## MgLa3S (Pmmm, #47)
r2SCAN results
density: 4.727 g/cm³
mean distance to the nearest neighbour: 3.001 Å
lattice constant a: 3.974 Å
lattice constant b: 5.541 Å
lattice constant c: 7.547 Å
mean distance from the S site to its 6 nearest neighbours: 2.821 Å

## carbon diselenide (P4_2/mnm, #136)
r2SCAN+D3(BJ) results
density: 3.059 g/cm³
mean distance to the nearest neighbour: 1.690 Å
lattice constant a: 5.621 Å
lattice constant c: 5.839 Å
mean distance from the Se site to its first shell of neighbours: 1.690 Å